Simulation summary

V_Si on Si-terminated C11b MoSi2(112), most stable of the surface-atom displacements tried in the original surface cell
functional: r²SCAN + transition-state theory with r²SCAN vibrations
remark: this method missed its lab check on pure metals' adatoms; may depend on the cell's size; this form of the face wouldn't be stable in equilibrium
log₁₀(D_∥ / cm² s⁻¹) of the defect at 300 °C, parallel to [11-1]: -10.5

homoepitaxial Ir adatom on fcc Ir(210), bulk-truncated surface
functional: PBEsol + transition-state theory with r²SCAN vibrations
remark: the same calculation in r2SCAN missed its lab check; this ideal face wouldn't be stable in equilibrium
log₁₀(D_⊥ / cm² s⁻¹) of the defect at 300 °C, perpendicular to [001]: -18.1

NiSi2 (Fm-3m), V_Ni-V_Si divacancy
functional: PBEsol + transition-state theory with r²SCAN vibrations
remark: the same calculation in r2SCAN missed its lab check on diffusion in compounds; an unusually large prefactor, for which the harmonic approximation is untested
base-10 logarithm of the defect diffusivity in cm²/s at 300 °C: -13.1

the Si adatom on Si-terminated MnP-type PdSi(001), ideal cut, lowest-energy termination
functional: PBEsol + transition-state theory with r²SCAN vibrations
remark: the same calculation in r2SCAN missed its lab check on pure metals' adatoms; a lower path may exist; a lower form of the defect may exist; may depend on the cell's size; this ideal face wouldn't be stable in equilibrium; an unusually large prefactor, for which the harmonic approximation is untested
log₁₀(D_⊥ / cm² s⁻¹) of the defect at 300 °C, perpendicular to [010]: -11.2

adatom of tungsten on the C11b-phase WSi2(103) surface terminated by both Si and W atoms, bulk-truncated surface
functional: PBEsol + transition-state theory with r²SCAN vibrations
remark: the same calculation in r2SCAN missed its lab check on pure metals' adatoms; its lowest form is W on Si's site plus Si adatom; a lower path may exist; may not be converged with the cell's size; this ideal face wouldn't be stable in equilibrium
log₁₀(D_⊥ / cm² s⁻¹) of the defect at 300 °C, perpendicular to [010]: -16.5
base-10 logarithm of the surface mass-transport coefficient δD in cm³ s⁻¹ across [010] at 100 °C, stoichiometric material: -56.0
base-10 logarithm of the surface mass-transport coefficient δD in cm³ s⁻¹ across [010] at 300 °C, stoichiometric material: -39.3
base-10 logarithm of the surface mass-transport coefficient δD in cm³ s⁻¹ across [010] at 400 °C, stoichiometric material: -34.6